Computed values

| compound | space group | theory | result |
|---|---|---|---|
| Y2Ta4Ga3N3 | C2/c | r2SCAN meta-GGA | formation enthalpy -0.95 eV atom⁻¹ |
| Na2CdTiO4 | I-4 | r²SCAN with spin–orbit coupling | valence-band spin splitting 0.00 meV; spin-orbit-induced spin splitting in the conduction band 0.00 meV |
| YScIn2Te4 | P2/m | r²SCAN+rVV10 | g(E_F) 0.070 per eV per atom |
| Ag(XeF2)2(PF6) | I4/mcm | r²SCAN+rVV10 | F 2p orbital occupancy per atom 5.5; occupied F 2p band centre relative to the VBM -4.24 eV |
| KTl2MnCl6 | P-1 | HSE06 hybrid DFT | theoretical direct gap E_g^dir 1.88 eV; theoretical fundamental gap including spin–orbit effects 1.79 eV |
| Sc11Ag4Zn9 | Cmmm | r2SCAN meta-GGA | plasma frequency 3.13 eV; r.m.s. Fermi speed 3.17 ×10⁵ m/s; ρ·λ 17.2 ×10⁻¹⁶ Ω m²; lowest plasma frequency ω_p 2.55 eV; largest principal value of ω_p 3.99 eV; resistivity–mean free path product along the best axis 11.6 ×10⁻¹⁶ Ω m² |
| Hf2ON2 | P1 | r2SCAN meta-GGA | hole mass 4° off the ab-plane normal 1.1 m_0; hole effective mass m_h* at 6° from [010] 1.4 m_0; effective hole mass along a direction 5° from the a axis 5.7 m_0 |
| Mg2CuAu3 | Cmmm | r2SCAN meta-GGA | real part ε_1 of the complex permittivity for 633 nm light -20; imaginary part of the dielectric function at 633 nm 14 |